Computed values

At the transition-state theory on rev-vdW-DF2//r²SCAN+rVV10 level, 1-octanethiol adsorbed on clean W(110) (cell footprint 1.48 nm², gas pressure set to 10 Pa) (remark: this method missed its lab check on desorption) shows a log10(θ) at adsorption-desorption equilibrium for the intact molecule, 250 °C, reactions ignored of 0.0. According to transition-state theory on optB88-vdW//r²SCAN+rVV10, Mo(CO)6 adsorbed on β-Si3N4(0001) with 6.0 Cl and 6.0 NH per nm² (1.50 nm² cell, gas at 10 Pa) (remark: not checked against measurements) has a log10(θ) at adsorption-desorption equilibrium for the intact molecule, 250 °C, reactions ignored of -8.9. According to transition-state theory on HSE06-D3(BJ)//r²SCAN+rVV10, 1-hexene adsorbed on methylated a-SiO2 slab modeling SiOCH, bearing 2.8 Si-CH3 groups and 1.4 OH groups per nm² (cell footprint 1.45 nm², gas pressure set to 10 Pa) (remark: not checked against measurements; one patch of a glass that a learned potential made; the slab may have a lower form) has a log10(θ) at adsorption-desorption equilibrium for the intact molecule, 250 °C, reactions ignored of -6.4. According to transition-state theory on optB88-vdW//r²SCAN+rVV10, MoF6 adsorbed on a full inhibitor layer of butanethiol (bound by BuSH → C4H9S* + ½ H2; 5.6 per nm²), less one molecule per cell, on bare TiN(100) surface (cell footprint 1.78 nm², gas pressure set to 10 Pa) (remark: not checked against measurements; it binds more strongly between the inhibitors; the adsorbed precursor is ionized, so this holds only at about one per cell; the reference layer relaxed to a lower form; with estimated vibrations) has a log10(θ) at adsorption-desorption equilibrium for the intact molecule, 400 °C, reactions ignored of -3.9. According to transition-state theory on rev-vdW-DF2//r²SCAN+rVV10, tetrakis(dimethylamido)hafnium adsorbed on a full inhibitor layer of isopropanol (bound by iPrOH → C3H7O* + ½ H2; 3.8 per nm²) on clean Ru(0001) (cell footprint 1.57 nm², gas pressure set to 10 Pa) (remark: not checked against measurements; with estimated vibrations) has a log10(θ) at adsorption-desorption equilibrium for the intact molecule, 250 °C, reactions ignored of -11.3. At the transition-state theory on ωB97M-V//r²SCAN+rVV10 level, MoO2Cl2 adsorbed on a full inhibitor layer of ethanol (bound by EtOH + OH* → C2H5O* + H2O; 4.7 per nm²), less one molecule per cell, on amorphous Ta2O5 with 4.7 OH per nm² (1.27 nm² cell, gas at 10 Pa) (remark: not checked against measurements; one patch of a glass that a learned potential made; the slab has a lower form; with estimated vibrations) shows a log10(θ) at adsorption-desorption equilibrium for the intact molecule, 400 °C, reactions ignored of -6.1. At the transition-state theory on HSE06-D3(BJ)//r²SCAN+rVV10 level, Mo(C6H6)2 adsorbed on a full inhibitor layer of acetylacetone (enol) (bound by Hacac + OH* → C5H7O2* + H2O; 3.6 per nm²), less one molecule per cell, on non-crystalline Al2O3 with 7.2 surface OH groups per square nanometer (cell footprint 1.11 nm², gas pressure set to 10 Pa) (remark: not checked against measurements; a structure isn't fully relaxed; one patch of a glass that a learned potential made; the slab has a lower form; with estimated vibrations) shows a log10(θ) at adsorption-desorption equilibrium for the intact molecule, 250 °C, reactions ignored of -7.8. According to transition-state theory on rev-vdW-DF2//r²SCAN+rVV10, MoO2Cl2 adsorbed on a full inhibitor layer of aniline (bound by aniline + OH* → C6H6N* + H2O; 4.2 per nm²), less one molecule per cell, on amorphous HfO2 with 6.7 OH per nm² (1.19 nm² cell, gas at 10 Pa) (remark: not checked against measurements; one patch of a glass that a learned potential made; the adsorbed precursor has a lower state, perhaps behind a barrier; with estimated vibrations) has a log10(θ) at adsorption-desorption equilibrium for the intact molecule, 400 °C, reactions ignored of -7.7. At the transition-state theory on r²SCAN+rVV10 level, tricarbonyl(trimethylenemethane)ruthenium adsorbed on a full inhibitor layer of acetylacetone (enol) (bound by Hacac → C5H7O2* + ½ H2; 2.4 per nm²) on bare Pt(111) (1.67 nm² cell, gas at 10 Pa) (remark: not checked against measurements; with estimated vibrations) shows a log10(θ) at adsorption-desorption equilibrium for the intact molecule, 250 °C, reactions ignored of -7.9.